Computed values

DD-PBE0 on r2SCAN+rVV10 geometries run on perovskite SrTiO3 with 1 La for Sr and 1 Al for Ti in 4 formula units, lowest arrangement found, (110) film at +2% biaxial strain, space group P1 (remark: not checked against measurements; for one orientation of the dopants) finished: theoretical band-gap energy = 3.57 eV
DFT (LDA) run on polar orthorhombic (Pca21) HfO2 with uncompensated vacancies on 3.12% of the O sites, clamped to the polar phase's (001) plane at 0% biaxial strain, in its own lowest orientation, Hf32O62 cell (remark: not checked against measurements) finished: theoretical band-gap energy (counting any defect levels) = 1.28 eV
HSE06 on r2SCAN+rVV10 geometries run on layered hexagonal polymorph of ZnO with its layers kept planar, lattice-matched in plane to wurtzite (0001), biaxially strained by -2% (remark: this method missed its lab check) finished: theoretical band-gap energy = 2.86 eV
DFT (LDA) run on Zn and Hf co-doped wurtzite GaN (16.7% and 16.7% of cation sites, respectively), (0001) film, εxx = εyy = 0%, single SQS cell (Ga32Zn8Hf8N48) (remark: the same calculation in HSE06 missed its lab check) finished: theoretical band-gap energy (counting any defect levels) = 1.44 eV
HSE06 on r2SCAN+rVV10 geometries run on cation–anion codoped Pca2₁ Hf0.5Zr0.5O2 (La on 12.5% of cation sites, F on 6.25% of anion sites), zero stress, one Hf14Zr14La4O60F4 special quasirandom structure (SQS) (remark: not checked against measurements) finished: theoretical band-gap energy (counting any defect levels) = 5.59 eV
DFT-PBEsol run on B-alloyed layered hexagonal AlN (buckling fixed at zero) with an overall B cation fraction of 25% and doped and undoped layers alternating along the c axis, σ = 0, Al36B12N48 supercell (remark: the same calculation in HSE06 missed its lab check) finished: theoretical band-gap energy (counting any defect levels) = 2.95 eV
HSE06 on r2SCAN+rVV10 geometries run on m-HfO2 (space group P21/c) with substitutional La at 6.25% and Al at 6.25% of cation sites plus charge-compensating vacancies at 3.12% of O sites, zero stress, one Hf28La2Al2O62 special quasirandom structure (SQS) (remark: not checked against measurements) finished: theoretical band-gap energy (counting any defect levels) = 5.69 eV
DFT (LDA) run on polar orthorhombic (Pca21) Hf0.5Zr0.5O2 with Ga on 6.25% of the cation sites and compensating vacancies on 1.56% of the O sites, clamped to the polar phase's (001) plane at 0% biaxial strain, in its own lowest orientation, one quasi-random Hf15Zr15Ga2O63 cell (remark: not checked against measurements) finished: theoretical band-gap energy (counting any defect levels) = 3.59 eV
DFT (LDA) run on zinc blende Ga0.75Sc0.25N doped with 2.08% B on the cation sites, zero stress, one Ga35Sc12BN48 special quasirandom structure (SQS) (remark: the same calculation in HSE06 missed its lab check) finished: theoretical band-gap energy (counting any defect levels) = 2.57 eV
HSE06 on r2SCAN+rVV10 geometries run on samarium-doped Hf0.5Zr0.5O2 in the polar Pca2_1 phase, Sm on 12.5% of cation sites with compensating V_O on 3.12% of O sites, zero stress, one Hf14Zr14Sm4O62 special quasirandom structure (SQS) (remark: not checked against measurements; the polar phase is strongly distorted; 4f levels left out) finished: theoretical band-gap energy (counting any defect levels) = 5.29 eV
r2SCAN+rVV10 run on HfO2 in the antipolar orthorhombic phase, space group Pbca (No. 61), -3% biaxial strain relative to the polar phase's (011) plane, lowest-energy orientation for this phase (remark: not checked against measurements) finished: theoretical band-gap energy = 4.92 eV
DFT-HSE06 run on tetragonal polymorph of HfO2 (P42/nmc) with 12.5% of its cation sites taken by La and 12.5% by Ta, zero stress, one Hf24La4Ta4O64 special quasirandom structure (SQS) (remark: not checked against measurements; the tetragonal cell is distorted, and is tetragonal only on average) finished: theoretical band-gap energy (counting any defect levels) = 5.39 eV